compound, system, functional, remark, result
non-crystalline In–Ga–Zn oxide with [In]:[Ga]:[Zn] = 2:1:1, "O atom (bonded to 4 In; 3.99 Å from the defect) at an O vacancy (charge +2; the missing O was bonded to 3 In and 1 Zn; nearest metals Zn at 2.1 Å, In at 2.2 Å, In at 2.8 Å, In at 2.9 Å and Ga at 3.1 Å)", DFT-r2SCAN, such values missed their lab check; a learned potential made the glass; includes a lasting rearrangement of the glass, ¹⁷O QCC (C_Q) -1.24 MHz; quadrupolar asymmetry parameter ηQ 0.85
non-crystalline In–Ga–Zn oxide with [In]:[Ga]:[Zn] = 4:1:1, "O atom (bonded to 2 In and 1 Ga; 2.93 Å from the defect) at an O vacancy (charge 0; the missing O was bonded to 3 In and 1 Ga; nearest metals Ga at 1.5 Å, In at 1.8 Å, In at 2.3 Å, In at 2.8 Å and In at 3.8 Å)", HSE06 on r²SCAN geometries, such values missed their lab check; a learned potential made the glass, ¹⁷O QCC (C_Q) 5.52 MHz
amorphous InGaZnO4 cooled from the melt at 3 K/ps, "O atom (bonded to 2 Ga and 1 Zn; 3.14 Å from the defect) at interstitial H (charge -1; as H on metal; nearest metals In at 1.9 Å, In at 2.0 Å, Ga at 2.7 Å, Ga at 2.8 Å and Zn at 3.0 Å)", HSE06 on r²SCAN geometries, such values missed their lab check; a learned potential made the glass; usually not the lowest form at this charge, ¹⁷O QCC (C_Q) 5.62 MHz
non-crystalline In–Ga–Zn oxide with [In]:[Ga]:[Zn] = 1:3:2, "O atom (bonded to 2 Ga and 2 Zn; 3.01 Å from the defect) at interstitial H (charge -1; as a hydroxyl; nearest metals Zn at 2.4 Å, In at 2.7 Å, In at 2.8 Å, Ga at 2.8 Å and Ga at 3.0 Å)", LAK on r²SCAN geometries, "such values missed their lab check; a learned potential made the glass; it may ionize in a larger cell; metals trap two of the electrons, and in HSE06 such forms are almost never as stable as charge +1", ¹⁷O QCC (C_Q) 2.17 MHz
amorphous In2O3, "O atom (bonded to 3 In; 3.23 Å from the defect) at an O vacancy (charge 0; the missing O was bonded to 4 In; nearest metals In at 1.6 Å, In at 1.8 Å, In at 2.4 Å, In at 2.5 Å and In at 3.7 Å)", DFT-r2SCAN, such values missed their lab check; a learned potential made the glass, ¹⁷O QCC (C_Q) 5.44 MHz; quadrupolar asymmetry parameter ηQ 0.64
non-crystalline In–Ga–Zn oxide with [In]:[Ga]:[Zn] = 1:1:2, "O atom (bonded to 3 In and 1 Zn; 3.53 Å from the defect) at an O vacancy holding one H (charge +1; as H on metal; the missing O was bonded to 1 In, 1 Ga and 2 Zn; nearest metals Zn at 2.0 Å, Zn at 2.0 Å, In at 2.2 Å, Ga at 2.5 Å and Zn at 3.4 Å)", LAK on r²SCAN geometries, such values missed their lab check; a learned potential made the glass, ¹⁷O QCC (C_Q) -1.69 MHz
amorphous In-Ga-Zn oxide (In:Ga:Zn = 2:2:1), "O atom (bonded to 2 In and 2 Ga; 2.98 Å from the defect) at interstitial H (charge +1; as a hydroxyl; nearest metals Ga at 2.5 Å, Zn at 2.6 Å, In at 2.8 Å, In at 2.8 Å and In at 3.0 Å)", LAK on r²SCAN geometries, such values missed their lab check; a learned potential made the glass, ¹⁷O QCC (C_Q) -3.19 MHz
non-crystalline In–Ga–Zn oxide with [In]:[Ga]:[Zn] = 3:1:2, "O atom (bonded to 2 In and 2 Zn; 3.73 Å from the defect) at interstitial H (charge -1; as H on metal; nearest metals In at 1.7 Å, Ga at 1.9 Å, Zn at 2.9 Å, Ga at 3.0 Å and Ga at 3.2 Å)", DFT-r2SCAN, "such values missed their lab check; a learned potential made the glass; usually not the lowest form at this charge; the sign means little, as η is near 1", ¹⁷O QCC (C_Q) -1.87 MHz; quadrupolar asymmetry parameter ηQ 0.96
amorphous indium-gallium oxide (3:1 In:Ga), "O atom (bonded to 3 In and 1 Ga; 3.52 Å from the defect) at interstitial H (charge -1; as a hydroxyl; nearest metals In at 2.4 Å, In at 2.5 Å, In at 2.6 Å, Ga at 2.9 Å and In at 2.9 Å)", LAK on r²SCAN geometries, "such values missed their lab check; a learned potential made the glass; it may ionize in a larger cell; metals trap two of the electrons, and in HSE06 such forms are almost never as stable as charge +1; the sign means little, as η is near 1", ¹⁷O QCC (C_Q) -1.84 MHz
amorphous indium-zinc oxide (1:5 In:Zn), "O atom (bonded to 4 Zn; 2.45 Å from the defect) at an O vacancy holding two H (charge 0; as two H on metals; the missing O was bonded to 1 In and 3 Zn; nearest metals Zn at 2.0 Å, Zn at 2.1 Å, In at 2.4 Å, Zn at 2.6 Å and Zn at 2.6 Å)", LAK on r²SCAN geometries, such values missed their lab check; a learned potential made the glass, ¹⁷O QCC (C_Q) 2.02 MHz
amorphous gallium-zinc oxide (1:1 Ga:Zn), "O atom (bonded to 1 Ga and 3 Zn; to 1 Ga and 2 Zn without the defect; 3.92 Å from the defect) at interstitial H (charge -1; as a hydroxyl; nearest metals Zn at 2.5 Å, Ga at 2.6 Å, Zn at 2.6 Å, Zn at 2.6 Å and Zn at 2.6 Å)", LAK on r²SCAN geometries, "such values missed their lab check; a learned potential made the glass; it may ionize in a larger cell; metals trap two of the electrons, and in HSE06 such forms are almost never as stable as charge +1; includes a lasting rearrangement of the glass", ¹⁷O QCC (C_Q) -4.07 MHz
amorphous In-Ga-Zn oxide (In:Ga:Zn = 1:3:6), "O atom (bonded to 1 In and 3 Zn; 2.68 Å from the defect) at an O vacancy holding two H (charge 0; as two H on metals; the missing O was bonded to 1 In, 1 Ga and 2 Zn; nearest metals Ga at 1.8 Å, Zn at 1.8 Å, Zn at 2.5 Å, In at 2.9 Å and Zn at 3.5 Å)", DFT-r2SCAN, such values missed their lab check; a learned potential made the glass; includes a lasting rearrangement of the glass, ¹⁷O QCC (C_Q) 2.00 MHz; quadrupolar asymmetry parameter ηQ 0.71
amorphous indium-zinc oxide (5:1 In:Zn), "O atom (bonded to 4 In; 3.95 Å from the defect) at interstitial H (charge -1; as a hydroxyl; nearest metals In at 2.4 Å, In at 2.7 Å, In at 2.7 Å, In at 2.7 Å and In at 2.8 Å)", DFT-r2SCAN, "such values missed their lab check; a learned potential made the glass; it may ionize in a larger cell; metals trap two of the electrons, and in HSE06 such forms are almost never as stable as charge +1", ¹⁷O QCC (C_Q) -1.60 MHz; quadrupolar asymmetry parameter ηQ 0.78
amorphous indium-gallium oxide (1:5 In:Ga), "O atom (bonded to 3 Ga; 2.48 Å from the defect) at interstitial H (charge -1; as H on metal; nearest metals Ga at 1.6 Å, Ga at 2.0 Å, Ga at 2.4 Å, In at 3.1 Å and Ga at 3.2 Å)", DFT-r2SCAN, "such values missed their lab check; a learned potential made the glass; usually not the lowest form at this charge; the sign means little, as η is near 1", ¹⁷O QCC (C_Q) 3.66 MHz; quadrupolar asymmetry parameter ηQ 0.94
non-crystalline In–Ga–Zn oxide with [In]:[Ga]:[Zn] = 2:1:3, "O atom (bonded to 1 In, 1 Ga and 2 Zn; 3.14 Å from the defect) at interstitial H (charge -1; as H on metal; nearest metals Ga at 1.6 Å, Ga at 2.0 Å, Zn at 2.6 Å, Zn at 3.1 Å and In at 3.3 Å)", LAK on r²SCAN geometries, "such values missed their lab check; a learned potential made the glass; usually not the lowest form at this charge; the sign means little, as η is near 1", ¹⁷O QCC (C_Q) 4.09 MHz
non-crystalline In–Ga–Zn oxide with [In]:[Ga]:[Zn] = 1:2:1, "O atom (bonded to 2 In and 2 Zn; 3.42 Å from the defect) at an O vacancy holding one H (charge +1; as H on metal; the missing O was bonded to 3 In and 1 Ga; nearest metals In at 1.9 Å, In at 2.5 Å, In at 2.6 Å, Ga at 2.7 Å and Zn at 3.0 Å)", DFT-r2SCAN, such values missed their lab check; a learned potential made the glass; includes a lasting rearrangement of the glass, ¹⁷O QCC (C_Q) -1.57 MHz; quadrupolar asymmetry parameter ηQ 0.63
non-crystalline In–Ga–Zn oxide with [In]:[Ga]:[Zn] = 3:1:1, "O atom (bonded to 4 In at 2.20 to 2.26 Å), non-defective cell, melt-quench realization 1", DFT-r2SCAN, such values missed their lab check; a learned potential made the glass, ¹⁷O QCC (C_Q) 2.45 MHz; quadrupolar asymmetry parameter ηQ 0.46
non-crystalline In–Ga–Zn oxide with [In]:[Ga]:[Zn] = 5:1:3, "O atom (bonded to 3 In and 1 Zn; 3.40 Å from the defect) at an O vacancy (charge +2; the missing O was bonded to 3 In; nearest metals In at 2.3 Å, In at 2.6 Å, In at 2.6 Å, Zn at 2.9 Å and In at 2.9 Å)", DFT-r2SCAN, such values missed their lab check; a learned potential made the glass, ¹⁷O QCC (C_Q) -2.46 MHz; quadrupolar asymmetry parameter ηQ 0.30
non-crystalline In–Ga–Zn oxide with [In]:[Ga]:[Zn] = 1:1:4, "O atom (bonded to 3 Ga at 1.87 to 1.92 Å), non-defective cell, melt-quench realization 3", DFT-r2SCAN, such values missed their lab check; a learned potential made the glass, ¹⁷O QCC (C_Q) 5.37 MHz; quadrupolar asymmetry parameter ηQ 0.12
amorphous Ga2O3, "O atom (bonded to 3 Ga; 2.93 Å from the defect) at an O vacancy holding one H (charge +1; as H on metal; the missing O was bonded to 3 Ga; nearest metals Ga at 1.8 Å, Ga at 2.0 Å, Ga at 2.3 Å, Ga at 3.1 Å and Ga at 3.2 Å)", DFT-r2SCAN, such values missed their lab check; a learned potential made the glass, ¹⁷O QCC (C_Q) 6.29 MHz; quadrupolar asymmetry parameter ηQ 0.52
non-crystalline In–Ga–Zn oxide with [In]:[Ga]:[Zn] = 4:2:3, "O atom (bonded to 4 In; 3.86 Å from the defect) at an O vacancy (charge +2; the missing O was bonded to 1 In, 1 Ga and 2 Zn; nearest metals Zn at 2.1 Å, In at 2.5 Å, Ga at 2.6 Å, Zn at 2.7 Å and Zn at 3.5 Å)", DFT-r2SCAN, such values missed their lab check; a learned potential made the glass; includes a lasting rearrangement of the glass, ¹⁷O QCC (C_Q) 2.12 MHz; quadrupolar asymmetry parameter ηQ 0.61
amorphous indium-zinc oxide (1:2 In:Zn), "O atom (bonded to 2 In and 2 Zn; 3.37 Å from the defect) at an O vacancy (charge 0; the missing O was bonded to 2 In and 2 Zn; nearest metals In at 1.5 Å, Zn at 1.9 Å, In at 2.6 Å, Zn at 3.0 Å and Zn at 3.0 Å)", HSE06 on r²SCAN geometries, such values missed their lab check; a learned potential made the glass, ¹⁷O QCC (C_Q) 2.48 MHz
amorphous indium-gallium oxide (1:1 In:Ga), "O atom (bonded to 2 In and 1 Ga; 3.52 Å from the defect) at an O vacancy holding one H (charge -1; as H on metal; the missing O was bonded to 3 In; nearest metals In at 1.7 Å, In at 1.9 Å, In at 2.4 Å, Ga at 3.4 Å and In at 3.4 Å)", DFT-r2SCAN, "such values missed their lab check; a learned potential made the glass; metals trap two of the electrons, and in HSE06 such forms are almost never as stable as charge +1", ¹⁷O QCC (C_Q) 4.43 MHz; quadrupolar asymmetry parameter ηQ 0.75
amorphous In-Ga-Zn oxide (In:Ga:Zn = 1:4:1), "O atom (bonded to 2 In and 2 Zn at 2.00 to 2.25 Å), defect-free, quenched sample 2", r²SCAN with semicore states, such values missed their lab check; a learned potential made the glass, ¹⁷O QCC (C_Q) -3.05 MHz
amorphous indium-gallium oxide (1:2 In:Ga), "O atom (bonded to 2 In and 2 Ga at 1.87 to 2.28 Å), non-defective cell, melt-quench realization 1", DFT-r2SCAN, such values missed their lab check; a learned potential made the glass, ¹⁷O QCC (C_Q) 2.50 MHz; quadrupolar asymmetry parameter ηQ 0.70
amorphous indium-zinc oxide (1:3 In:Zn), "O atom (bonded to 4 Zn; 3.10 Å from the defect) at an O vacancy holding one H (charge +1; as H on metal; the missing O was bonded to 1 In and 3 Zn; nearest metals Zn at 1.9 Å, Zn at 1.9 Å, Zn at 2.5 Å, In at 2.7 Å and In at 3.3 Å)", HSE06 on r²SCAN geometries, such values missed their lab check; a learned potential made the glass; the structure isn't a minimum in HSE06, ¹⁷O QCC (C_Q) 1.45 MHz